Calculated properties

crystal & system & functional & remark & IR intensity per cell with the field normal to the surface [km/mol] \\
\hline
hydroxylated α-cristobalite SiO$_{2}$(101) (single silanols, 4.9 OH/nm²) & band of the B-O stretch of OH bonded to B (mixed with the B-O stretch of O bonded to B and Si; one mode per cell) at the reacting site after the step B-O-H* + Hf(NMe2)4 → B-O-Hf(NMe2)3* + HNMe2 (earlier: BCl3 binds at O-H and loses Cl as HCl, then H2O replaces the grafted group's Cl with OH, releasing HCl (twice)), in-plane cell area of 1.6 nm² & r2SCAN+rVV10 & not checked against measurements; the product may have lower forms & 80 \\